DFT results

crystal, space group, system, theory, density of states within about 0.4 eV of the Fermi energy [states/eV per atom]
CuAu₃La₂, "Pmm2, #25", "Ni(Au) (next to 3 Au), 1 in 12", r2SCAN, 0.668